Task: estimate the r2SCAN+rVV10 result for a free-standing (111) film of 5 cation layers cut from polar orthorhombic (Pca21) Hf0.5Zr0.5O2 (polar axis c, Hf and Zr in alternate planes, at -1.5% biaxial strain, bare) (remark: not checked against measurements; includes the effect of the field from its faces' net charge).
Answer: excess stress per surface in the direction of the 7.04 Å cell edge (positive values tensile) 3.25 N/m, half the slab's total excess 2D stress perpendicular to the 7.04 Å lattice vector (tensile positive) 4.17 N/m and absolute in-plane excess shear stress per surface parallel to the 7.04 Å cell edge 0.43 N/m